With rev-vdW-DF2, we obtain for N₂* → 2 N* on F-precovered Ir(111) (13.6 F/nm²) (1.03 nm² cell) (remark: this method missed its lab check on clean surfaces' barriers; the barrier may be too high, as the path starts above the reactants' lowest state) a transition-state energy relative to the adsorbed reactant of 3.72 eV, a reverse activation barrier from the separately adsorbed products of 1.07 eV, a transition-state level on the energy profile, with the gas-phase reactant as zero of 2.70 eV and a change in apparent activation energy relative to the clean surface, both measured from the gas phase of 0.87 eV.

With RPBE//rev-vdW-DF2, we obtain for the loss of one H atom from adsorbed CH₃NH to the Ru(101̄5) surface, leaving CH₃N* and H* a transition-state energy relative to the adsorbed reactant of 1.13 eV.